Calculated properties

Hf2C in P-3m1, No. 164
functional: mBEEF
calculated energy band gap: 0.00 eV